Calculated properties

| Crystal | System | Functional | Bond length from Cu to HS [Å] | Length of the shortest Cu–OH₂ bond [Å] | Longest Cu–OH2 bond length [Å] |
|---|---|---|---|---|---|
| [Cu(HS)(H2O)4]⁺(aq) | square pyramidal, doublet; ligand, in any protonation state: sulfide | B3LYP-D4/C-PCM with no outer waters | 2.293 | 2.054 | 2.281 |